Computed values

Q: What does SevenNet-0 (machine-learned potential) give for a neutral iron monovacancy in Pt$_3$Fe in P4/mmm, #123 (32-atom supercell, Pt-rich conditions)?
A: The ΔE$_f$ is 0.57 eV.

Q: What does PBE give for a neutral aluminum monovacancy in NbRu$_2$Al in Fm$\bar{3}$m, #225 (pure-element reservoirs, 32-atom supercell)?
A: The ΔE$_f$ is 4.50 eV.

Task: estimate the PET-OMat-S (machine-learned potential) result for a neutral Hg-on-Cd antisite in CdHgSe2 in P3m1 (36-atom cell, from the pure elements).
Answer: ΔE$_f$ 0.87 eV

Task: estimate the PET-OMat-S (machine-learned potential) result for a neutral titanium monovacancy (site 1 of 2) in BaSrTi$_2$O$_6$ (BST50) in R3m, #160 (pure-element reservoirs, 30-atom supercell).
Answer: ΔE$_f$ 13.84 eV

Q: What does PBEsol give for a neutral tellurium-on-platinum antisite in PtTe in R$\bar{3}$m, #166 (28-atom supercell at +1% equibiaxial strain parallel to (0001), Te-rich growth conditions) (remark: doubtful)?
A: The ΔE$_f$ is 0.25 eV.

Task: estimate the LDA result for a neutral antimony-on-lanthanum antisite in Ba$_2$LaSbO$_6$ in R$\bar{3}$, #148 (pure-element reservoirs, 40-atom supercell) (remark: doubtful: it includes the strain energy of another functional's geometry).
Answer: ΔE$_f$ 6.10 eV

Q: What does PBE give for a neutral chlorine monovacancy in vacancy-ordered double perovskite cesium hexachlorostannate (pure-element reservoirs, 36-atom supercell)?
A: The ΔE$_f$ is 2.04 eV.

Q: What does revTPSS give for a neutral niobium-on-tantalum antisite in Ta$_2$NbC$_3$ in P$\bar{3}$m1, #164 (pure-element reservoirs, 24-atom supercell) (remark: doubtful: it includes the strain energy of another functional's geometry)?
A: The ΔE$_f$ is 0.04 eV.

Task: estimate the MACE-MPA-0 (machine-learned potential) result for a neutral aluminum monovacancy (site 1 of 3) in ScAl$_3$O$_6$ in R3, #146 (pure-element reservoirs, 40-atom supercell).
Answer: ΔE$_f$ 11.46 eV

Task: estimate the r2SCAN result for a neutral copper interstitial in wurtzite cadmium oxide (36-atom supercell, O-rich conditions).
Answer: ΔE$_f$ 1.17 eV

Q: What does r2SCAN+rVV10 give for a neutral Sb-on-S antisite (site 2 of 3) in Bi2Sb2S3Se3 in Cm (30-atom cell, from the pure elements) (remark: doubtful: it includes the strain energy of another functional's geometry)?
A: The ΔE$_f$ is 1.19 eV.

Task: estimate the PBE result for a neutral tungsten self-interstitial in W$_4$S$_5$Se$_3$ in P3m1, #156 (pure-element reservoirs, 36-atom supercell) (remark: doubtful: it includes the strain energy of another functional's geometry).
Answer: ΔE$_f$ 3.89 eV